First-principles data

When PbLa5SiO12 [C2, No. 5] is calculated with GGA-PBEsol (remark: doubtful: the cell and its end members may not have kept one structure), the ΔH_mix relative to La5Pb2O12 (C2/m) and La5Si2O12 (C2/m) is -12.41 meV per atom.